Q: What does rVV10 give for GeSeTe [#11] (remark: without LO-TO splitting)?
A: The ω_max(Γ) is 212 1/cm.

Q: What does DFT-PBEsol give for CaGa3Mg [#119] (remark: without LO-TO splitting)?
A: The ω_max(Γ) is 263 1/cm.

Task: estimate the DFT-PBEsol result for Zr3Fe [P4/mmm] (remark: without LO-TO splitting).
Answer: ω_max(Γ) 208 1/cm

Q: What does MACE-MPA-0+D3(BJ) (machine-learned potential) give for La2O6PtZn [#14] (remark: without LO-TO splitting)?
A: The ω_max(Γ) is 588 1/cm.

Q: What does DFT-PBEsol give for AsGa3NSb [#44] (remark: without LO-TO splitting)?
A: The ω_max(Γ) is 400 1/cm.

Q: What does DFT-PBEsol give for Na2O6TeZr [#148] (remark: without LO-TO splitting)?
A: The ω_max(Γ) is 838 1/cm.

Q: What does DFT-PBEsol give for AlLa5Zn4 [#123] (remark: without LO-TO splitting)?
A: The ω_max(Γ) is 202 1/cm.

Q: What does MACE-MPA-0 (machine-learned potential) give for AlCoCuNi [#216] (remark: without LO-TO splitting)?
A: The ω_max(Γ) is 303 1/cm.

Q: What does PET-OMat-S (machine-learned potential) give for Co3NiAl3 [R3m] (remark: without LO-TO splitting)?
A: The ω_max(Γ) is 371 1/cm.

Task: estimate the DFT-PBEsol result for Sn2Ge3Se2Te3 [R3m] (remark: without LO-TO splitting).
Answer: ω_max(Γ) 171 1/cm

Task: estimate the MACE-MPA-0 (machine-learned potential) result for CuMg3Sr [#11] (remark: without LO-TO splitting).
Answer: ω_max(Γ) 240 1/cm

Q: What does EAM (force field) give for Co5MoPt6 [#71] (remark: without LO-TO splitting)?
A: The ω_max(Γ) is 236 1/cm.

Q: What does DFT-PBEsol give for AuPd8Sn6 [#148] (remark: without LO-TO splitting)?
A: The ω_max(Γ) is 194 1/cm.

Task: estimate the MACE-MPA-0 (machine-learned potential) result for Mg2RuSn [#194] (remark: without LO-TO splitting).
Answer: ω_max(Γ) 255 1/cm

Task: estimate the PET-OMat-S (machine-learned potential) result for Al6CoGe2 [#189] (remark: without LO-TO splitting).
Answer: ω_max(Γ) 329 1/cm

Task: estimate the MACE-MPA-0 (machine-learned potential) result for CGe2La2Mn2 [#12] (remark: without LO-TO splitting).
Answer: ω_max(Γ) 646 1/cm